At the ωB97M-V//ωB97X-D3(BJ) level, the gas-phase ion-pair formation e⁻ + LaCl2(SMe) → LaCl(SMe)⁺ + Cl⁻ + e⁻ (remark: not checked against measurements) shows a 0 K thermochemical threshold energy of 7.35 eV. According to LAK on r2SCAN geometries, an O atom (bonded to 3 In and 1 Zn; 3.91 Å from the defect) at an O vacancy (charge 0; the missing O was bonded to 3 In; nearest metals In at 2.0 Å, In at 2.1 Å, In at 2.3 Å, In at 2.9 Å and Zn at 3.2 Å) in amorphous In-Ga-Zn oxide (In:Ga:Zn = 10:1:1) (remark: such values missed their lab check; a learned potential made the glass; it may ionize in a larger cell) has an oxygen-17 quadrupolar coupling C_Q of 1.99 MHz.